First-principles data

formula; symmetry; system; method; remark; result; experimental value
SnK2H6; P-3m1; -; r2SCAN; -; E_f -0.06 eV atom⁻¹; -
Ni3Co; R-3m; (0001) biaxial strain, ε = +1.6%; r2SCAN; -; total magnetic moment per atom 1.00 μB per atom; unstrained Co0.25Ni0.75 (alloy, fcc, Fm-3m): saturation moment per atom = 0.876 μB (298 K)
AgC2N3 (silver dicyanamide); Pnma; (001) biaxial strain, ε = +2%; AM05; -; calculated Eg 3.68 eV; -
ZnPd5As; P4/mmm; with the lattice vectors of Pd5ZnP; HSE06; -; calculated Eg 0.00 eV; -
NbTiCN; P21/m; -; r2SCAN+D3(BJ)-ATM; -; E_f -1.28 eV atom⁻¹; -
YScO2; R-3m; -; HSE06; -; calculated Eg 0.00 eV; -
MgTa3; P4/mmm; -; LDA; -; "N(E) within ~0.2 eV of EF 0.703 states/eV per atom; ⟨vF⟩ 4.312 10⁵ m/s; Voigt–Reuss–Hill shear modulus 71.18 GPa; modulus of elasticity (Hill average) 181.8 GPa; stiffness matrix element C11 253.9 GPa; stiffness matrix element C12 118.4 GPa"; -
orthorhombic antimony selenide; -; -; rVV10; -; calculated minimum vertical band gap 0.757 eV; smallest direct gap = 1.17 eV (orthorhombic, 298 K)
Ti3MoCu2; P-3m1; -; EAM (force field); without LO-TO splitting; highest Γ-point phonon frequency 273 cm-1; -
Ga7PBi6; I-4m2; -; PBEsol; -; average volume per atom 29.8 Å³ per atom; -
GaAl3GeO8; Cm; -; PBEsol; -; "aggregate shear-wave velocity VS 4.559 km s⁻¹; elastic-constant Debye temperature TD 696.1 K"; -
SnCu3; P63/mmc; (11-20) biaxial strain, ε = -1.5%; PBEsol; doubtful; strain energy per atom 2.929 meV/atom; -
Al2GaScN4; P-42m; (001) in-plane biaxial strain of +1.5%, no out-of-plane cell relaxation; PBEsol; -; "strain energy per atom 5.905 meV/atom; mean biaxial stress (tension positive) 5.461 GPa"; -
CuScOS; R-3m; -; GW (G0W0@r2SCAN); -; calculated Eg 2.40 eV; -
InCuAu4; C2/m; -; r2SCAN+SOC; -; average volume per atom 17.1 Å³ per atom; -
Ge2ZrTiO8; Cmm2; with the lattice vectors of Hf2ZrTiO8; HSE06; -; calculated minimum vertical band gap 3.306 eV; -